## tetragonal SrTiO3 (I4/mcm), interstitial H, charge +1, C1 but nearly C2v symmetry
r²SCAN results
remark: the perfect host has unstable modes in r2SCAN
hydrogen–oxygen bond distance in the defect center: 0.968 angstrom
d(H···O) from the defect H to the closest acceptor it faces: 2.031 angstrom
net μ$_{spin}$: 0 Bohr magnetons

## alpha-tin monoxide (#129), Na$_{\mathrm{Sn}}$–H$_{\mathrm{i}}$ pair, charge 0, C1 symmetry
r²SCAN results
hydrogen–oxygen bond distance in the defect center: 0.982 angstrom
mean Na–O distance (defect Na to 3 O neighbours): 2.264 angstrom
net μ$_{spin}$: 0 Bohr magnetons

## ordered Hf$_{0.5}$Zr$_{0.5}$O$_{2}$ (#7), Ti$_{\mathrm{Hf}}$–H$_{\mathrm{i}}$ pair, polar orthorhombic phase, Hf and Zr in alternate (001) planes, charge 0, C1 symmetry
r²SCAN results
hydrogen–oxygen bond distance in the defect center: 0.971 angstrom
d(H···O) from the defect H to the closest acceptor it faces: 2.094 angstrom
net μ$_{spin}$: 1 Bohr magnetons

## cubic yttrium oxide, Ca$_{\mathrm{Y}}$–H$_{\mathrm{i}}$ pair, charge 0, C1 symmetry
PBEsol at r²SCAN's lattice results
hydrogen–oxygen bond distance in the defect center: 1.002 angstrom
d(H···O) from the defect H to the closest acceptor it faces: 1.924 angstrom

## zircon-type ZrSiO$_{4}$, V$_{\mathrm{Zr}}$–H$_{\mathrm{i}}$ pair, charge -1, C1 symmetry
RPBE at r²SCAN's lattice results
hydrogen–oxygen bond distance in the defect center: 0.983 angstrom
d(H···O) from the defect H to the closest acceptor it faces: 2.042 angstrom
length of the defect's O-O bond: 1.499 angstrom